compound	case	functional	remark	result
clean W(110)	reaction HfCp(NMe2)3 → C11H22HfN3* + H* (by C-H scission; HfCp(NMe2)3 = (cyclopentadienyl)tris(dimethylamido)hafnium) at a full inhibitor layer of octylphosphonic acid (bound by OctPO3H2 → PC8H18O3* + ½ H2; 5.4 per nm²), less one molecule per cell,, 1.48 nm² cell	r²SCAN+rVV10	not checked against measurements; a surface atom is drawn up, over an unknown barrier; from a constrained structure, not a true saddle; the reference layer relaxed to a lower form	energy of the transition state with respect to the separated reactants 7.95 eV; surface reaction barrier starting from the adsorbed state 8.63 eV; change in transition-state energy on inhibition, inhibited minus uninhibited, most favourable site on each surface 11.16 eV
clean Ru(0001)	reaction Ru(EtCp)2 → C14H17Ru* + H* (by C-H scission; Ru(EtCp)2 = bis(ethylcyclopentadienyl)ruthenium) at a full inhibitor layer of 1-hexyne (bound by BuCCH → C6H9* + ½ H2; 6.3 per nm²), less one molecule per cell,, 1.57 nm² cell	r²SCAN+rVV10	not checked against measurements	energy of the transition state with respect to the separated reactants 2.01 eV; surface reaction barrier starting from the adsorbed state 2.65 eV; change in transition-state energy on inhibition, inhibited minus uninhibited, most favourable site on each surface 4.30 eV; ΔE, separated reactants → adsorbed products 1.79 eV
a-SiO2 slab with 4.1 surface OH per nm²	reaction [C4H10O3P]* + Mo(cht)(CO)3 → [C4H10O3P]Mo(cht)(CO)2* + CO (Mo(cht)(CO)3 = tricarbonyl(cycloheptatriene)molybdenum) at a full inhibitor layer of butylphosphonic acid (bound by BuPO3H2 + OH* → PC4H10O3* + H2O; 3.4 per nm²), 1.45 nm² cell	r²SCAN+rVV10	not checked against measurements; a spectator ligand has slipped on or left its metal; an unconfirmed saddle; one patch of a glass that a learned potential made; the slab has a lower form	energy of the transition state with respect to the separated reactants 1.04 eV; surface reaction barrier starting from the adsorbed state 1.80 eV
a-HfO2 slab with 6.7 surface OH per nm²	reaction [C2H5O]* + HfI4 → I* + [C2H5O]HfI3 at a full inhibitor layer of ethanol (bound by EtOH + OH* → C2H5O* + H2O; 5.9 per nm²), 1.19 nm² cell	HSE06-D3(BJ)//r²SCAN+rVV10	not checked against measurements; from a constrained structure, not a true saddle; one patch of a glass that a learned potential made; the products lie above the transition state	energy of the transition state with respect to the separated reactants -0.83 eV